{"formula": "BrCl₂W", "sg": "C2/m", "xc": "r2SCAN+U+rVV10", "net spin moment [μB per atom]": 0.0}